Compound & System & Functional & Remark & Segregation energy from the fifth atomic layer to an adatom's place (negative if favourable) [eV] & Segregation energy from the fifth atomic layer to the top atomic layer (a site that bears an adatom) (negative if favourable) [eV] & Segregation energy from the fifth atomic layer to the top atomic layer (a threefold site) (negative if favourable) [eV] & Segregation energy from the fifth atomic layer to the third atomic layer (negative if favourable) [eV] \\
\hline
clean 2×2-reconstructed AlN(0001) with aluminum adatoms & neutral Y atom on Al's site, in-plane supercell area of 1.00 nm² & r2SCAN+rVV10 & this method missed its lab check; includes a rearrangement of the surface & -0.50 & -1.40 & -3.18 & -0.04 \\